DFT results

formula & space group & case & theory & average volume per atom [Å³/atom] \\
\hline
PdInF6 & P21/c & - & PBEsol & 14.2 \\
RuNi$_{4}$Al$_{5}$ & P4/mmm & +1.5% uniaxial strain along [001] & SevenNet-l3i5 (machine-learned potential) & 12.5 \\